Calculated properties

Compound	Symmetry	Theory	Calculated smallest direct gap [eV]
K2Li4UO6	#164	HSE06	4.289
Li2CuBiS4	#7	LC-ωPBE	5.553